DFT results

Formula & Space group & Case & Method & Remark & Highest zone-center phonon [cm-1] \\
\hline
NiSr$_2$BaO$_4$ & C2/c, no. 15 & at 2.5 GPa & PBEsol & without LO-TO splitting & 635 \\
Ta$_2$HfN & P4/nmm, no. 129 & at 6 GPa & PBEsol & without LO-TO splitting & 598 \\